Simulation summary

When the (010) face of Cs2SrZn2S4 in C2/m, #12 (6.1-Å-thick slab) is calculated with hybrid DFT (HSE06), the specific surface energy is 0.52 J m-2.
We ran DFT-PBEsol on the (001) face of Ru2Si in C2/m, #12 (5.4-Å-thick slab) and found that its specific surface energy is 2.86 J m-2.
When the (100) surface of BaRuP in P4/nmm (4.0 Å film) is calculated with DFT-PBEsol, the specific surface energy is 1.11 J m-2.
We ran MACE-MPA-0+D3(BJ) (machine-learned potential) on the (110) surface of Rb2TeSe2 in Cmc21 (12.7 Å film) and found that its specific surface energy is 0.32 J m-2.